Ca2Cd2P2Se (space group R-3m) by r2SCAN => volume 23.5 Å3/atom
ZrTc4Ge2 (space group Cmmm) by r2SCAN => volume 16.1 Å3/atom
Ta8WN9 (space group #160) by r2SCAN => volume 10.7 Å3/atom
Cd4Ti8N7 (space group P4mm) by r2SCAN => volume 12.6 Å3/atom
ZrIrHg (space group #63) by LDA => volume 17.7 Å3/atom
CaLaPd6 (space group #123) by r2SCAN => volume 17.9 Å3/atom
V6MoTc2 (space group #139) by r2SCAN => volume 13.6 Å3/atom
Ca4LaAsTe4 (space group #87) by r2SCAN+rVV10 => volume 31.4 Å3/atom